* β-Si3N4(0001) with 6.0 OH and 6.0 NH per nm², carrying the product of Mo(cht)(CO)3 → Mo(cht)(CO)2* + CO, reaction Mo(cht)(CO)2* + H2 → MoH(CO)2(cht·H)*, 1.50 nm² of surface per supercell: HSE06-D3(BJ)//r2SCAN+rVV10 (remark: not checked against measurements; the precursor's own reaction is doubtful; the slab has a lower form) reaction energy from the separated reactants to the adsorbed products 0.91 eV